Q: What does HSE06-D3//r²SCAN+rVV10 give for HBr adsorbed on hydroxylated tetragonal SrTiO3(001), SrO-terminated, with 3.3 OH bridging two Sr and 3.3 lattice OH per nm² (coverage 0.83 per nm², reacted: split into Br (on Sr) and H (on O), 1 Br-H bond opened) (remark: not checked against measurements; the real surface's reconstruction is left out; the surface is metastable, as it has a lower form; other products may be lower)?
A: The ΔE_ads, reactive, from the gas phase (exothermic < 0) is -2.44 eV.

Q: What does RPBE-D3//r²SCAN+rVV10 give for SiMe3(NMe2) adsorbed on α-quartz SiO2(10-10) with 7.6 vicinal silanols per nm² (coverage 0.76 per nm², reacted: SiC5H16N (with H from the surface, unbound)) (remark: the same calculation in r2SCAN+rVV10 missed its lab check; other products may be lower)?
A: The ΔE_ads, reactive, from the gas phase (exothermic < 0) is -0.97 eV.

Task: estimate the r²SCAN+rVV10 result for Si2H6 adsorbed on Si(100)-(2×1), with one NH2 and one H on each dimer, and every NH2 on the same side of the row (coverage 0.85 per nm², reacted: split into SiNH5 (with NH2 from the surface, unbound) and SiH3 (on Si), 1 Si-Si bond opened) (remark: not checked against measurements; other products may be lower).
Answer: ΔE_ads, reactive, from the gas phase (exothermic < 0) -0.62 eV

Task: estimate the rev-vdW-DF2//r²SCAN+rVV10 result for WCl6 adsorbed on the clean m-HfO2(-111) surface (coverage 0.76 per nm², reacted: split into WCl5 (on Hf and O) and Cl (on Hf), 1 W-Cl bond opened) (remark: not checked against measurements; other products may be lower).
Answer: ΔE_ads, reactive, from the gas phase (exothermic < 0) -2.95 eV

Task: estimate the HSE06-D3//r²SCAN+rVV10 result for SiH2Cl2 on fluorinated tetragonal (anatase) TiO2(001) with terminal F at 4.7 nm⁻² (coverage 0.78 per nm², reacted: split into SiH2Cl (on O and Ti) and Cl (on Ti), 1 Si-Cl bond opened) (remark: not checked against measurements; the real surface's reconstruction is left out; other products may be lower).
Answer: ΔE_ads, reactive, from the gas phase (exothermic < 0) -0.90 eV

Task: estimate the ωB97M-V//r²SCAN+rVV10 result for SiMe3Cl adsorbed on GaN(0001), with three F for every four top Ga atoms (coverage 0.95 per nm², reacted: split into SiC3H9 (on F) and Cl (on Ga), 1 Si-Cl bond opened) (remark: not checked against measurements; the slab has an unscreened polarization field; other products may be lower).
Answer: ΔE_ads, reactive, from the gas phase (exothermic < 0) -2.20 eV

Q: What does ωB97M-V//r²SCAN+rVV10 give for SiMe3(OH) adsorbed on bare monoclinic ZrO2(-111) (coverage 0.75 per nm², reacted: split into SiC3H9O (on Zr) and H (on O), 1 O-H bond opened) (remark: not checked against measurements; other products may be lower)?
A: The ΔE_ads, reactive, from the gas phase (exothermic < 0) is -2.22 eV.

Task: estimate the RPBE-D3//r²SCAN+rVV10 result for Hf(NEtMe)4 adsorbed on Ge(100)-(2×1), with one OH and one H on each dimer, and every OH on the same side of the row (coverage 0.39 per nm², reacted: HfC12H33N4 (with H from the surface, on O)) (remark: not checked against measurements; other products may be lower).
Answer: ΔE_ads, reactive, from the gas phase (exothermic < 0) -2.18 eV

Task: estimate the rev-vdW-DF2//r²SCAN+rVV10 result for SiH2(NHtBu)2 adsorbed on bare Cu2O(111) (coverage 0.81 per nm², reacted: split into SiC8H21N2 (on Cu and O) and OH (with O from the surface, unbound), 1 Si-H bond opened) (remark: not checked against measurements; other products may be lower).
Answer: ΔE_ads, reactive, from the gas phase (exothermic < 0) -2.67 eV

Task: estimate the r²SCAN+rVV10 result for SiH2Cl2 on the bare (11-20) face of 4H-SiC (coverage 0.93 per nm², reacted: split into SiH2Cl (on C and Si) and Cl (on Si), 1 Si-Cl bond opened) (remark: this method missed its lab check; other products may be lower).
Answer: ΔE_ads, reactive, from the gas phase (exothermic < 0) -3.29 eV

Q: What does r²SCAN+rVV10 give for trimethylsilyldimethylamine adsorbed on unpassivated ruthenium (10-10) (coverage 1.09 per nm², reacted: split into SiC4H12N (on Ru) and CH3 (on Ru), 1 Si-C bond opened) (remark: this method missed its lab check; other products may be lower)?
A: The ΔE_ads, reactive, from the gas phase (exothermic < 0) is -2.92 eV.